DFT results

HSE06@PBE gives a nanosheet of ordered In0.5Ga0.5Se in C2/m (number of layers: 1) an ionization energy of 5.78 eV. PBEsol predicts that the (001) rock-salt BiLu surface (6.2 Å thin film) (remark: doubtful) has a density of states within about 0.2 eV of the Fermi level of 0.105 states/eV per atom. PET-OMAD-S (machine-learned potential) predicts that YGaSc3InN6 in Cm has a volume of 11.7 Å³ per atom. r2SCAN gives the point defect Hg(Se)⁰ (next to 4 Hg) in Cd3Hg2S3Se2 in R3m (40-atom supercell, elemental reference states) a formation energy of 2.01 eV. r2SCAN+D3(BJ) predicts that niobium tungsten molybdenum sulfide (Nb2WMoS8) in Pmm2 has a density of states within about 0.4 eV of the Fermi level of 0.401 states/eV per atom. vdW-DF-cx predicts that the (001) face of niobium chromium nitride (Nb4CrN5) in I4/mmm (11.0 Å thin film) (remark: not the ground state) has a density of states within about 0.2 eV of the Fermi level of 0.490 states/eV per atom, a spin polarisation near the Fermi level of 22.89 % and a largest spin moment on one atom of 2.613 μB. PBE gives the point defect Ru(Ta)⁰ in Ti-Ta-Ru compound TiTaRu2 in P4/mmm (cell size N_atoms = 32) a density of states within about 0.4 eV of the Fermi level of 0.571 states/eV per atom. PBEsol predicts that Al4SbAs2P in P-42m has a volume of 23.7 Å³ per atom. r2SCAN predicts that V2WO8 in P2 has an electron effective mass of 0.83 electron masses. PBEsol predicts that the point defect Ti(Ta) in ordered Ta0.5Nb0.5P in P-6m2 (substitution level 1/9) has a lattice constant a of 3.285 Å, a lattice constant c of 6.637 Å, a mean distance from the doped site to its 6 nearest neighbours of 2.505 Å and a change in volume per atom of -0.079 %. optB86b-vdW gives the (110) surface of Li2MgTl in Fm-3m (4.7 Å film) (remark: doubtful: it includes the strain energy of another functional's geometry) a surface energy of 0.62 J/m². HSE06 predicts that the (010) surface of CdV2O6 in C2/m (3.6 Å film) has an electron affinity of 4.23 eV. PET-OMAD-S (machine-learned potential) predicts that Ba2Cl2PRb in P-6m2 has a lowest optical phonon at the zone centre (negative if imaginary) of 40.80 cm⁻¹. HSE06@PBE predicts that the (110) B1 ClLi surface (8.9 Å thin film) has an ionization energy of 7.62 eV. PBE gives molybdenum boride (MoB4) in Immm a density of states within about 0.4 eV of the Fermi level of 0.096 states/eV per atom. PBE gives the point defect F(i)⁰ in Ge in R-3m (referenced to the elemental phases, 32 atoms per supercell, biaxial ε_∥ = +2% in (111)) (remark: doubtful) a formation energy of -1.87 eV.